## TlBiTe2 (R-3m)
optB88-vdW results
volume: 36.9 Å³ per atom

## Ti2RuC (P6_3/mmc)
MACE-MPA-0 (machine-learned potential) results
volume: 12.7 Å³ per atom